Q: What does DFT-r2SCAN give for AgHf2S4 [Fd-3m]?
A: The n(Ag 4d) per atom summed over filled states is 9.8, the occupied Ag 4d band center relative to the Fermi level is -4.85 eV, the n(Hf 5d) per atom summed over filled states is 2.7, the n(S 3p) per atom summed over filled states is 4.7 and the occupied S 3p band center relative to the Fermi level is -4.80 eV.

Task: estimate the r²SCAN+rVV10 result for CsRbSnSe2S [C2/m, #12].
Answer: n(Sn 5p) per atom summed over filled states 2.1, n(Se 4p) per atom summed over filled states 4.9, selenium 4p band centre (filled states only, valence band top at zero) -0.85 eV, n(S 3p) per atom summed over filled states 4.8 and sulfur 3p band centre (filled states only, valence band top at zero) -2.07 eV

Task: estimate the DFT-r2SCAN result for HfCrCo [Amm2, #38].
Answer: n(Hf 5d) per atom summed over filled states 3.1, occupied Hf 5d band center relative to the Fermi level -2.20 eV, n(Cr 3d) per atom summed over filled states 5.2, occupied Cr 3d band center relative to the Fermi level -1.88 eV, n(Co 3d) per atom summed over filled states 7.7 and occupied Co 3d band center relative to the Fermi level -2.49 eV

Task: estimate the r²SCAN+rVV10 result for Na2AgCaBr5 [Cmc21, #36].
Answer: n(Ag 4d) per atom summed over filled states 9.9, silver 4d band centre (filled states only, valence band top at zero) -1.94 eV, n(Br 4p) per atom summed over filled states 5.7 and bromine 4p band centre (filled states only, valence band top at zero) -1.94 eV